First-principles data

At the rVV10 level, C4Cl3CoO4Ge [R3] (at 2 GPa) shows a CBM effective mass of 1.79 mₑ.
At the DFT-PBEsol level, MoReS2Te2 [Imm2] (-1.6% biaxial strain in the (001) plane) shows an electronic DOS in a window of about ±0.4 eV centered on the Fermi energy of 0.385 states/eV per atom, an elastic strain energy of 3.712 meV per atom and an average in-plane stress (tensile positive) of -1.744 GPa.
At the MACE-MPA-0 (machine-learned potential) level, Ti5Mo6Cu [Immm] shows a bulk modulus of 138 GPa.
According to WC, Ni7Mg [Fm-3m] (+1% biaxial strain in the (001) plane) (remark: doubtful) has a magnetization M of 0.4 μ_B/atom.
At the PET-OMat-S (machine-learned potential) level, Pb3SnSe2Te2 [P4mm] shows a ΔHf of -0.4 eV per atom.
At the hybrid DFT (HSE06) level, Pb2ZnSTe2 [I4/mmm] shows a theoretical bandgap energy of 0.8 eV.
According to DFT-PBEsol, CoPt2Ni3Si6 [P4mm] (+0.5% uniaxial strain along [110]) has a theoretical bandgap energy of 0.0 eV.
According to HSE06+BSE, SnFBr [P21/m] has a BSE refractive index at 589 nm of 2.814.
At the DFT-PBEsol level, Zr2CoNi3Ge3 [Amm2] (+1% biaxial strain in the (001) plane) shows a cell volume per atom of 14 Å3/atom.
At the hybrid DFT (HSE06) level, MnFe3PtNi [Pmm2] (remark: doubtful: it includes the strain energy of another functional's geometry) shows a ΔHf of 0.0 eV per atom.
At the DFT-PBEsol level, LaCu5 [F-43m] (on the lattice of LaAg5) shows a theoretical bandgap energy of 0.0 eV. Experiment gives unstrained LaCu5 (Haucke compound, P6/mmm) a band gap of 0 eV (a metal, no gap).
According to PET-OMat-S (machine-learned potential), Mg3Hg3Se5Te [P3m1] has a cell volume per atom of 30 Å3/atom.